Calculated properties

| Formula | Symmetry | Case | Functional | Result |
|---|---|---|---|---|
| Zr5Pb3As | P63/mcm | neutral Pb vacancy, 36-atom cell | r²SCAN+rVV10 | D(E) averaged from about 0.4 eV below to about 0.4 eV above E_F 0.592 states/eV per atom |
| rhombohedral Cr4Se8Sn | R-3m | V(Cr)^0 defect (site 1 of 2), supercell of 26 atoms | DFT (PBEsol) | D(E) averaged from about 0.4 eV below to about 0.4 eV above E_F 0.483 states/eV per atom; near-E_F spin polarization 48.81 %; total magnetization of the cell 15.43 μ_B; maximum site-projected spin moment 2.680 μ_B |
| monoclinic As3B2In3P2 | Cm | - | HISS | D(E) averaged from about 0.4 eV below to about 0.4 eV above E_F 0.009 states/eV per atom |
| tetragonal La2Rh4Sb3Y | P-4m2 | O(i)^0 defect, supercell of 30 atoms | SG4 | D(E) averaged from about 0.4 eV below to about 0.4 eV above E_F 0.667 states/eV per atom |
| cubic MnV3 | Pm-3n | - | hybrid DFT (HSE06) | D(E) averaged from about 0.4 eV below to about 0.4 eV above E_F 0.824 states/eV per atom |
| tetragonal ditantalum silicide | I4/mcm | Re(Si) defect, substitution level 1/8 | MVS | D(E) averaged from about 0.4 eV below to about 0.4 eV above E_F 0.539 states/eV per atom |
| orthorhombic Cu4InPb5Ti6 | Amm2 | - | r²SCAN+rVV10 | D(E) averaged from about 0.4 eV below to about 0.4 eV above E_F 0.721 states/eV per atom |
| orthorhombic copper germanium telluride | Fdd2 | V(Te)^0 defect (site 3 of 3), supercell of 24 atoms | PBEsol+D3(BJ) | D(E) averaged from about 0.4 eV below to about 0.4 eV above E_F 0.370 states/eV per atom |
| tetragonal Al2CMn2Y | P4/mmm | Si(C) defect, substitution level 1/4 | DFT (r2SCAN) | D(E) averaged from about 0.4 eV below to about 0.4 eV above E_F 0.446 states/eV per atom; near-E_F spin polarization -20.59 %; total magnetization of the cell 7.824 μ_B; maximum site-projected spin moment 2.102 μ_B |
| trigonal Co3Ru2 | P3m1 | - | DFT (r2SCAN) | D(E) averaged from about 0.4 eV below to about 0.4 eV above E_F 0.950 states/eV per atom; near-E_F spin polarization -35.73 %; maximum site-projected spin moment 1.924 μ_B |
| hexagonal C2PSV4 | P-6m2 | S(C)^0 defect, supercell of 32 atoms | DFT (LDA) | D(E) averaged from about 0.4 eV below to about 0.4 eV above E_F 0.657 states/eV per atom |
| trigonal Rh5Ru7 | P3m1 | Fe(Rh) defect (site 4 of 5), x_Fe = 20% | DFT (LDA) | D(E) averaged from about 0.4 eV below to about 0.4 eV above E_F 1.063 states/eV per atom; near-E_F spin polarization -0.36 %; total magnetization of the cell 1.81 μ_B; maximum site-projected spin moment 2.089 μ_B |